a 4-atom Pd cluster on Si(111), with one CH3 on each top Si atom, lowest form found, unreacted with the surface by rev-vdW-DF2 (remark: the same calculation in r2SCAN+rVV10 missed its lab check; a much lower form may have been missed; rests on an intact structure that is metastable against reacting with the surface) => E_f/atom, referenced to the bulk metal 2.11 eV, per-atom atomization energy of the supported cluster, to free atoms and the bare surface 1.92 eV, ΔE of fission into supported clusters of size 2 and 2 1.42 eV